Computed values

Task: estimate the DD-PBE0 on HSE06 geometries result for Mn on Si's site in zinc-blende SiGe (F-43m) (an ordered alloy, charge 0, spin 3/2, about C3v symmetry) (remark: may be spin-contaminated; sensitive to the k-mesh).
Answer: net spin on all the Ge atoms -0.70 electrons, net spin on all the Mn atoms 3.97 electrons and net spin on all the Si atoms -0.27 electrons

Q: What does PBEsol on HSE06 geometries give for a complex of tin replacing hafnium and niobium replacing hafnium in monoclinic hafnium oxide (P2_1/c, no. 14) (charge 0, spin 1/2, about C1 symmetry, nucleus: Nb with 7 O at 1.98 to 2.27 Å, part of the defect and with the most spin)?
A: The net spin on the atom (in its Voronoi cell) is 0.633 electrons.

Task: estimate the r2SCAN on HSE06 geometries result for Sb on N's site in wurtzite AlN (P63mc) (charge -1, spin 1/2, about Cs symmetry, nucleus: Al with 4 N at 1.86 to 1.90 Å, 4.92 Å from the atom with the most spin, mean of 2 alike).
Answer: net spin on the atom (in its Voronoi cell) 0.011 electrons

Q: What does r²SCAN give for a complex of magnesium replacing silicon and carbon replacing oxygen in α-quartz silica (P3_221, no. 154) (lowest-energy configuration for each charge state) (remark: depends on the cell's size; the supercell may bias an open shell's anisotropy; not checked against measurements)?
A: The lowest principal value of the elastic dipole (positive if it expands the crystal) (charge +1, Fermi level at the valence band top) is -20.7 eV, the middle principal value of the elastic dipole (positive if it expands the crystal) (charge +1, Fermi level at the valence band top) is -11.1 eV and the highest principal value of the elastic dipole (positive if it expands the crystal) (charge +1, Fermi level at the valence band top) is 13.1 eV.

Task: estimate the LAK on r2SCAN geometries result for a Ga atom (bonded to 4 O at 1.82 to 1.87 Å) (the lower in coupling of 2 such) in amorphous 3:2:1 indium-gallium-zinc oxide (pristine structure from quench run 6) (remark: such values missed their lab check; a learned potential made the glass; the sign means little, as η is near 1).
Answer: quadrupole coupling C_Q of ⁷¹Ga 10.3 MHz

Q: What does r2SCAN on HSE06 geometries give for a complex of an oxygen-site vacancy and zinc replacing gallium in β-gallium oxide (charge 0, spin 1/2, on the O site with 3 Ga at a mean 1.91 Å and the Ga site with 6 O at a mean 2.00 Å, about C1 symmetry, nucleus: Zn with 5 O at 1.96 to 2.16 Å, part of the defect, 3.38 Å from the atom with the most spin) (remark: this charge is never the stable one)?
A: The quadrupole coupling eQVzz/h of ⁶⁷Zn is 28.8 MHz and the net spin on the atom (in its Voronoi cell) is 0.059 electrons.

Task: estimate the PBE0-D3(BJ)/SMD//B3LYP-D4 result for the solution-phase reaction H3PO4 + Al(OH)2(NH2)(H2O) → NH3 + P(O)(OH)2(OAl(OH)2(H2O)) with water as the solvent (1 mol dm⁻³ in pure water, undissociated forms, no explicit solvent) (remark: checked against only a few measurements).
Answer: Gibbs energy of reaction at 25 °C -11.6 kJ/mol

Q: What does r2SCAN+rVV10 give for the ligand transfer F* + CCl4 → Cl* + CFCl3, which hands Cl to a top Zr atom (originally bonded to 5 F and 3 O) on fluorinated monoclinic ZrO2(-111), with 18.0 F per nm² (1.33 nm² cell) (remark: the starting site has a lower form; the surface is metastable, as it has a lower form)?
A: The zero-point correction to the adsorption energy before reaction is 0.02 eV.